Computed values

[r2SCAN+rVV10 shifted to the HSE06 gap] Ac1 K2 Pu1 S4 [P2/m]: long-wavelength index of refraction = 2.07, electronic dielectric constant = 4.28, n at 589 nm = 2.15, long-wavelength refractive-index anisotropy = 0.151, birefringence value (Δn) at λ = 589 nm = 0.197, direct optical absorption onset E_onset at 1 μm⁻¹ = 2.86 eV
[r2SCAN+U] Cl6 Pu1 Rb1 V1 [P3̄1c]: V/N = 32.5 A^3/atom
[r2SCAN] KRhIO6 [P312]: Rh atomic magnetic moment μ(Rh) = 0.49 μ_B
[r2SCAN] Li1 Mg1 Pd1 Sn1 [F4̄3m]: interband contribution to ε_2 at 3 eV = 19, interband contribution to ε_2 at 5 eV = 6.2
[r2SCAN] TaVMn [Imma]: elastic tensor component C44 = 89.5 GPa, elastic tensor component C55 = 100 GPa, elastic tensor component C66 = 102 GPa
[r2SCAN] Ca3 Cu3 Mg1 [Cmcm]: 3d-projected local density of states at the Fermi level per eV per calcium atom = 0.52, 3d-projected local density of states at the Fermi level per eV per copper atom = 0.066
[r2SCAN] Ag1 Cs1 O3 Ti1 [C2/c]: O 2p orbital occupancy per atom = 5.0, mean energy of the filled oxygen 2p states measured from the valence band edge = -2.64 eV
[r2SCAN] Ba2Pd3AuGa4 [P-4m2]: density of states at the Fermi energy including spin-orbit interaction = 0.52 per eV per atom